Calculations on F-site P in Sr5Pb3F (Fmmm, No. 69) (substitution level 1/4) with r2SCAN+rVV10 (remark: doubtful: a label or description may not fit the structure that was computed) yield a DOS within ~0.4 eV of EF of 0.510 states/eV per atom.
With DFT (PBEsol), we obtain for TaCo6Al5 (Cmmm, No. 65) a DOS within ~0.4 eV of EF of 0.566 states/eV per atom, a spin polarisation near the Fermi level of 21.60 %, a G_VRH of 95.78 GPa, an E_VRH of 247.4 GPa, a maximum local spin moment of 0.427 μ_B and an isotropic Poisson ratio (VRH) of 0.291.
With hybrid DFT (HSE06), we obtain for O-site S in WTlOBr4 (P-1, No. 2) (substitution level 1/4) a DOS within ~0.4 eV of EF of 0.336 states/eV per atom.
With TM, we obtain for Sr7Bi3O2 (I4/mmm, No. 139) a DOS within ~0.4 eV of EF of 0.445 states/eV per atom.
With MS-B86bl, we obtain for a neutral N vacancy (site 5 of 5) in Hf3Zr3CN5 (P3m1) (36-atom cell) a DOS within ~0.4 eV of EF of 0.263 states/eV per atom.
Calculations on IrAgBi2O8 (P2/m, No. 10) with optB88-vdW yield a DOS within ~0.4 eV of EF of 0.451 states/eV per atom.
With DFT-LDA, we obtain for Zr6Al2P (P31m) a DOS within ~0.4 eV of EF of 1.043 states/eV per atom.
With vdW-DF2, we obtain for Zr2Ir3PtSi4 (P-4m2) a DOS within ~0.4 eV of EF of 0.408 states/eV per atom.
Calculations on Ti2HfIr2CoAlGa (I212121, No. 24) with OFR2 yield a DOS within ~0.4 eV of EF of 0.731 states/eV per atom.
With DFT (PBEsol), we obtain for a neutral vacancy on the Si sublattice (site 6 of 13) in Ge2Si13C (Cm, No. 8) (32-atom host supercell) a DOS within ~0.4 eV of EF of 0.187 states/eV per atom.
Calculations on Chevrel-phase YMo6S8 (R-3) with GFN1-xTB (tight binding) yield a DOS within ~0.4 eV of EF of 0.596 states/eV per atom.
Calculations on a neutral vacancy on the Si sublattice in MgLaNi2Si2 (P-3m1, No. 164) (24-atom host supercell) with HISS yield a DOS within ~0.4 eV of EF of 0.420 states/eV per atom.